Os(10-11)/hexagonal GaN(10-10) junction | r2SCAN+rVV10 (remark: this method failed a lab check: work of separation) | separation work 2.89 J m-2
PdBi2/α-In2Se3 monolayer (tetrahedral In down) | r2SCAN+rVV10 with HSE06 band edges (remark: this method failed a lab check: a barrier's change between two contacts, against spectra) | Φ_Bn 0.158 eV | Φ_Bp 1.38 eV
Zr9Te8 in Imm2 | r2SCAN meta-GGA | magnetization M 0.00 μ_B/atom
KF(100)/LiO(11-20) heterojunction | r2SCAN+rVV10 with HSE06 band edges | valence band offset ΔE_v (positive if lower in LiO) -3.40 eV | conduction band offset ΔE_c (positive if lower in LiO) 0.638 eV
P-6m2 NbN(10-10) on R-3c NdAlO3(11-20) | r2SCAN+rVV10 | d_min (film–substrate) 2.10 Å | interface dipole (ID) 0.521 eV
SrO(100)/Ge(100) junction | r2SCAN+rVV10 | separation work 0.673 J m-2 | d_min (film–substrate) 1.85 Å | interface dipole (ID) -2.35 eV
ScN(100)/triclinic HfZrO4(001) [baddeleyite (001)] junction | r2SCAN+rVV10 | separation work 1.73 J m-2 | d_min (film–substrate) 2.01 Å | interface dipole (ID) -1.73 eV
ordered In0.75Ga0.25N in Pmn21 | r2SCAN meta-GGA | K_0 152 GPa